Simulation summary

compound; space group; case; theory; result
LaNiSb2; P4/nmm; (102) surface, no spin; r2SCAN+rVV10; work function 3.95 eV
C-doped GaP (10^17 cm⁻³) grown at 900 °C with an anion share of 0; -; -; VASP (PBEsol); "log10 of the holes per cm³ 16.98; acceptor level 0.0392 eV; supersaturation 0.203 eV"
tetragonal Zn5TeSe4; #119; -; r2SCAN+rVV10; volume 23.5 Å³/atom
SrZnF4; I41/a; ion: Mn2+, site: Sr; r2SCAN+U, scaled to measurement; energy of Mn²⁺'s emission from r2SCAN+U 2.47 eV
LiAlSi; F-43m; -; r2SCAN+rVV10; "density 2.00 g/cm³; energy above competing phases -96 meV/atom; cohesive energy 3.64 eV/atom"
ThSi2; P6/mmm; (11-20) surface; GGA-PBE; surface energy 0.94 J/m2
rhombohedral NaBa3TaO6; #167; -; r2SCAN meta-GGA; volume 16.6 Å³/atom
Y2CuO2I3; P21/m; -; r2SCAN+rVV10; net magnetic moment 0.00 μB/atom
Pd2As3Se; P21; -; r2SCAN meta-GGA; volume 18.8 Å³/atom
trigonal PbZn4Cl12; #149; -; rev-vdW-DF2; calculated band gap 1.54 eV
rhombohedral Sr3CaZrO6; #167; -; r2SCAN meta-GGA; "density 4.85 g/cm³; energy above competing phases 45 meV/atom; cohesive energy 6.00 eV/atom"
orthorhombic Li2SO4; #63; -; r2SCAN meta-GGA; calculated least direct gap 7.43 eV